First-principles data

C6H12N3OP [#160], at 4 GPa; PBEsol+D3(BJ); effective mass of electrons 0.93 m_0
AgC2N3 [#62], (001)-plane biaxial strain: +3%, cell clamped out of plane; r²SCAN (remark: doubtful); effective mass of electrons 0.69 m_0
AlCuBr4 [#82]; GGA-PBEsol; effective mass of electrons 0.33 m_0
HfGeN2O [Cc], -0.5% biaxial strain in the (001) plane; r²SCAN; effective mass of electrons 0.60 m_0